crystal; symmetry; case; method; remark; result
PbSnGe3Si3; Pm; -; DFT-HSE06; -; cell volume per atom 24.9 A^3/atom
Lu5InWO12; P1; -; PET-OMAD-S (machine-learned potential); -; bulk modulus B 120 GPa
W2SeS2Te; Cm; -; rVV10; -; ΔHf -0.53 eV/atom
Zn3Pd2Sc3; P-62m; -; DFT-r2SCAN; doubtful: the k-mesh, or the interpolation on it, may be too coarse; "unit cell dimension a 6.947 Å; c 3.441 Å"
Co3Fe2Mn; P4/mmm; -1.2% biaxial strain parallel to (110); DFT-PBEsol; without LO-TO splitting; highest phonon wavenumber at q = 0 (without LO–TO splitting) 313 cm^-1
TiHfN2S; I4mm; (001)-plane biaxial strain: +1%, cell clamped out of plane; DFT-HSE06; -; lowest zone-centre optic mode frequency (negative when imaginary) 68.78 cm^-1
Sn2NiLaGe; I4mm; -; HISS; -; cell volume per atom 21.8 A^3/atom
Pt4Cu; I4/m; (001)-plane biaxial strain: +1.6%, cell clamped out of plane; PET-MAD-S 1.6 (machine-learned potential); without LO-TO splitting; highest phonon wavenumber at q = 0 (without LO–TO splitting) 163 cm^-1